Simulation summary

Formula	System	Method	Remark	Result
TiSi2(131) surface step SiH2Br(ad) → SiHBr(ad) + H(ad) (Strukturbericht C54, Si/Ti-terminated, cell edges a < b < c)	-	optB88-vdW//rev-vdW-DF2	not checked against measurements	reaction energy relative to isolated adsorbed species, without coadsorbate interactions -0.15 eV
clean (110) surface of Mo	reaction Cl* + AlMe2* → AlMe2Cl (ligand's removal by a reducing agent's fragment; following AlMe2Cl → AlMe2* + Cl*; the grafted Al is bonded to three Mo of the surface), 1.12 nm² cell	r2SCAN+rVV10	not checked against measurements	energy change of reaction, final state = separated products 2.76 eV; reaction energy to the adsorbed products, before desorption 0.48 eV; E_des of the gaseous product 2.28 eV
the reaction Hf(Cp)* → Hf(cyclo[CCHCHCHCH])* + H* on Si-terminated HfSi(210) (axes b < c < a)	-	RPBE//rev-vdW-DF2	this method puts whole depositions too far uphill	reaction energy relative to isolated adsorbed species, without coadsorbate interactions 0.77 eV
dissociation of adsorbed CH3C(CH3)NCCHN into adsorbed CH3C(CH2)NCCHN and H on the Al/Co-terminated CoAl(110) surface	-	r2SCAN+rVV10//rev-vdW-DF2	not checked against measurements; the energy of spin polarization is rev-vdW-DF2's; the slab's lower magnetic state isn't used	reaction energy relative to isolated adsorbed species, without coadsorbate interactions -0.38 eV
dissociation of adsorbed NCCN into 2 adsorbed CN on Rh(211)	-	rev-vdW-DF2	not checked against measurements	reaction energy relative to isolated adsorbed species, without coadsorbate interactions -1.85 eV
the reaction CHOH* → HCO* + H* on Si-terminated NbSi2(10-12)	-	rev-vdW-DF2	not checked against measurements; the surface itself rearranges	reaction energy relative to isolated adsorbed species, without coadsorbate interactions -0.73 eV
hydroxylated monoclinic HfO2(-111), with 2.3 terminal OH and 2.3 bridging OH per nm²	reaction O-H* + (O)2Hf(NEtMe)2* → (O)3Hf(NEtMe)* + HNEtMe (later ligand exchange; following O-H* + Hf(NEtMe)4 → O-Hf(NEtMe)3* + HNEtMe and then O-H* + O-Hf(NEtMe)3* → (O)2Hf(NEtMe)2* + HNEtMe; the grafted Hf is bonded to three O of the surface), 1.31 nm² cell	HSE06-D3(BJ)//r2SCAN+rVV10	not checked against measurements	energy change of reaction, final state = separated products 2.59 eV; energy of reaction to the separated products, best of the sites examined 1.74 eV; reaction energy to the adsorbed products, before desorption 0.76 eV; E_des of the gaseous product 1.84 eV
Ru(CH3C(O)CHC(CH2)O)(acac)* → Ru(acac)* + CH3C(O)CHC(CH2)O* on the Ru(10-15) surface	acac: acetylacetonate	RPBE//rev-vdW-DF2	this method puts whole depositions too far uphill	reaction energy relative to isolated adsorbed species, without coadsorbate interactions 0.00 eV
the reaction TaNCl* → TaN* + Cl* on N-terminated ε-TaN(10-11)	-	RPBE//rev-vdW-DF2	this method puts whole depositions too far uphill	reaction energy relative to isolated adsorbed species, without coadsorbate interactions 0.31 eV
CNH(ads) → CN(ads) + H(ads) on Si-terminated Mo3Si(110)	-	rev-vdW-DF2	not checked against measurements	reaction energy relative to isolated adsorbed species, without coadsorbate interactions 0.35 eV
surface reaction SiH2CH2CHCH2* → SiHCH2CHCH2* + H* on the Si-terminated MnP-type RhSi(011) surface (axes b < a < c)	-	rev-vdW-DF2	not checked against measurements	reaction energy relative to isolated adsorbed species, without coadsorbate interactions -0.19 eV
amorphous Si3N4 with 4.3 NH2 and 4.3 NH per nm²	reaction Mo(CO)6 → Mo(CO)5* + CO at a full inhibitor layer of butanoic acid (bound by nPrCOOH + NH2* → C4H7O2* + NH3; 4.3 per nm²), less one molecule per cell,, 1.16 nm² cell	rev-vdW-DF2//r2SCAN+rVV10	not checked against measurements; its edge-sharing tetrahedra may be unusually reactive; one patch of a glass that a learned potential made; the separated products may be too high; the slab has a lower form	overall reaction energy, separated reactants to separated products 1.11 eV
Ir(C2H4)2* → Ir(C2H4)* + C2H4* on Si-terminated IrSi(011) (lattice parameters b < a < c)	-	r2SCAN+rVV10//rev-vdW-DF2	this method puts whole depositions too far uphill	reaction energy relative to isolated adsorbed species, without coadsorbate interactions 0.13 eV
dried amorphous SiO2, with strained, exposed Si and 1.4 free OH per nm²	reaction Ge2H6 → GeH3* + GeH3* (opening one of the surface's Si-O bonds), 1.45 nm² cell	r2SCAN+rVV10	not checked against measurements; one patch of a glass that a learned potential made; the slab has a lower form	energy of the adsorbed products relative to the separated reactants -0.58 eV
Ni(111) surface reaction cyclo[CH2CH2CHCHCH]* → HCp* + H* (HCp = cyclopentadiene)	-	RPBE//rev-vdW-DF2	not checked against measurements	reaction energy relative to isolated adsorbed species, without coadsorbate interactions -0.08 eV
reaction Ni(CH2CHCH2)(Cp)* → Ni(CH2CHCH2)* + (Cp)* on Ni-terminated δ-Ni2Si(100) (axes b < a < c)	-	r2SCAN+rVV10//rev-vdW-DF2	this method puts whole depositions too far uphill	reaction energy relative to isolated adsorbed species, without coadsorbate interactions -0.08 eV
Ta(CH3)2Cl2(ads) → Ta(CH3)2Cl(ads) + Cl(ads) on Si-terminated TaSi2(10-12)	-	r2SCAN+rVV10//rev-vdW-DF2	this method puts whole depositions too far uphill; the surface itself rearranges	reaction energy relative to isolated adsorbed species, without coadsorbate interactions -0.76 eV
Cu(111) (clean surface)	reaction tBuCOOH → C5H9O2* + H* (by C-H scission; tBuCOOH = pivalic acid), 0.88 nm² cell	RPBE//r2SCAN+rVV10	not checked against measurements	annealed-surface reaction energy, separated reactants to adsorbed products 1.84 eV
reaction IrCp(CO)2* + O* → IrCp(CO)* + CO2* on Ir(111)	-	optB88-vdW//rev-vdW-DF2	this method puts whole depositions too far uphill	reaction energy relative to isolated adsorbed species, without coadsorbate interactions 0.35 eV
H2O* + I* → HI* + OH* step on the (110) surface of RhAl with mixed Al/Rh termination	-	rev-vdW-DF2	not checked against measurements	reaction energy relative to isolated adsorbed species, without coadsorbate interactions 1.20 eV
a-Al2O3 with a surface OH coverage of 7.2 per nm²	reaction Ru(tmm)(CO)3 → Ru(tmm)(CO)2* + CO (Ru(tmm)(CO)3 = tricarbonyl(trimethylenemethane)ruthenium) at a full inhibitor layer of (dimethylamino)trimethylsilane (bound by SiMe3(NMe2) + H* → SiC3H9* + C2H7N; 2.7 per nm²), 1.11 nm² cell	optB88-vdW//r2SCAN+rVV10	not checked against measurements; one patch of a glass that a learned potential made; the slab has a lower form	overall reaction energy, separated reactants to separated products 1.90 eV
the reaction CH3NCH2* → CH3NCH* + H* on Si-terminated hexagonal MoSi2(10-11)	-	optB88-vdW//rev-vdW-DF2	not checked against measurements	reaction energy relative to isolated adsorbed species, without coadsorbate interactions -0.13 eV
reaction W(OH)* + H* → W* + H2O* on Si-terminated tetragonal WSi2(112)	-	rev-vdW-DF2	this method puts whole depositions too far uphill	reaction energy relative to isolated adsorbed species, without coadsorbate interactions 2.11 eV
hydrogenated amorphous silicon carbide (SiC:H) with 42% H (modelled as Si40C44H60)	reaction Si-Si + NH3 → Si-NH2 + H-Si of one molecule with one Si-Si bond, at one 2.39 Å bond picked for a low transition state, with the attacked Si bonded to 2 C and 2 Si, and the leaving Si to 1 H, 2 C and 1 Si at angles of 98°, 116° and 116° to the bond	rev-vdW-DF2 on r2SCAN+rVV10 geometries	the same calculation in r2SCAN+rVV10 missed its lab check on reaction energies; the glass is a bond-switching model	energy of reaction from the separated gas molecule and glass, negative when energetically favored 0.01 eV
amorphous SiOCN with 11% H (modelled as Si40O40N18C10H14)	reaction Si-N + H2 → Si-H + H-N of one molecule with one Si-N bond, at one 1.71 Å bond picked as typical, with the attacked Si bonded to 1 O and 3 N, and the leaving N to 3 Si at angles of 117° and 135° to the bond	r2SCAN+rVV10	this method missed its lab check on reaction energies; the glass is a bond-switching model; the attacked bond doesn't fully break	energy of reaction from the separated gas molecule and glass, negative when energetically favored 2.06 eV
Ta2O5 in non-crystalline form	reaction Ta-O + HF → Ta-F + H-O of one molecule with one Ta-O bond, at one 2.07 Å bond picked as typical, with the attacked Ta bonded to 6 O, and the leaving O to 3 Ta at angles of 106° and 106° to the bond	r2SCAN+rVV10	this method missed its lab check on reaction energies; a learned potential made the glass; other bonds change too; the search is unsure in glasses with a metal; the attacked bond doesn't fully break	energy of reaction from the separated gas molecule and glass, negative when energetically favored 0.37 eV
Ge(110) surface with all other surface sites capped by H	reaction SiH3* + H* → SiH2* + H2(g) (elimination from an adsorbed fragment; the group's H leaves with the other site's H) at two bonded surface atoms (Ge-SiH3 and Ge-H), 1.36 nm² cell	RPBE//r2SCAN+rVV10	not checked against measurements; other bonds change too	energy change of reaction, final state = separated products 1.10 eV; reaction energy to the adsorbed products, before desorption 1.12 eV; E_des of the gaseous product -0.02 eV
surface reaction MoO(NH)(OH)(ads) → MoO(NH)(ads) + OH(ads) on Mo/N-terminated β-Mo2N(001)	-	r2SCAN+rVV10//rev-vdW-DF2	this method puts whole depositions too far uphill	reaction energy relative to isolated adsorbed species, without coadsorbate interactions -0.05 eV
dissociation of adsorbed HF into adsorbed F and H on the Al-terminated γ-TiAl(110) surface	-	rev-vdW-DF2	not checked against measurements	reaction energy relative to isolated adsorbed species, without coadsorbate interactions -1.77 eV
Sc(C2H5)Br2* + H* → ScBr2* + C2H6* step on the (111) surface of Al3Sc with mixed Al/Sc termination	-	r2SCAN+rVV10//rev-vdW-DF2	this method puts whole depositions too far uphill	reaction energy relative to isolated adsorbed species, without coadsorbate interactions 0.06 eV
SiCl3OC(CH3)(CHC(CH3)(O))* → acac* + SiCl3* on the Si-terminated NiSi2(111) surface	acac: acetylacetonate	optB88-vdW//rev-vdW-DF2	not checked against measurements; a lower, chelated state may have been missed	reaction energy relative to isolated adsorbed species, without coadsorbate interactions -0.16 eV
H-covered Si(001)-2×1, with one As atom just under the site	reaction H* + H* → H2(g) (recombinative desorption) at neighbouring atoms of two dimers in one row (Si-H and Si-H), 2.36 nm² cell	HSE06-D3(BJ)//r2SCAN+rVV10	not checked against measurements; its electronic state is in doubt	energy change of reaction, final state = separated products 1.24 eV; reaction energy to the adsorbed products, before desorption 1.17 eV